With optB88-vdW, we obtain for a neutral Ni-on-Si antisite defect (site 2 of 2) in RuCoNi2Si8 (space group I4/mmm, tetragonal) (supercell size: 24 atoms) a density of states N(E) averaged over approximately EF ± 0.4 eV of 0.396 states/eV per atom.

With HSE06, we obtain for vanadium incorporated on the Pt sublattice (site 2 of 2) in Hf2Pt2Se3Te5 (space group P1, triclinic) (1 out of 4) (remark: doubtful: it includes the strain energy of another functional's geometry) a ΔE_sub of -0.39 eV.

With LDA, we obtain for the Mg3Pd (11-20) surface (space group P6_3/mmc, hexagonal) (11.5 Å thick) (remark: doubtful: it includes the strain energy of another functional's geometry) a surface energy γ of 1.01 J m-2.

Calculations on the (010) surface of Sc6Ir5Pt (space group Cmmm) (13.3 Å film) with r2SCAN yield an avg. NN distance rNN of 2.745 Å, a distance between the top and bottom atomic planes of the slab of 11.41 Å and a min. internuclear distance of 2.651 Å.

Calculations on the (100) surface of Fe5Rh (space group C2/m) (12.9 Å film) with r2SCAN yield a magnetic moment per atom of 2.58 μB/atom.

Calculations on SrPd3Ga (space group P4/nmm, tetragonal) with LDA yield a density of states N(E) averaged over approximately EF ± 0.4 eV of 0.366 states/eV per atom.

Calculations on GdCu2 (space group Fd-3m, cubic) with PBEsol+SOC yield a density of states N(E) averaged over approximately EF ± 0.4 eV of 1.154 states/eV per atom, a highest spin moment of any atom of 6.824 Bohr magnetons and a highest atom-resolved orbital moment mL in absolute value of 0.070 Bohr magnetons.

Calculations on a neutral Al-on-As antisite defect in Al2PAs (space group Pca2_1, orthorhombic) (supercell size: 32 atoms) with r2SCAN yield an average outward movement of the atoms coordinating the defect site of -0.006 Å and a maximum change in position of a host atom of 0.322 Å.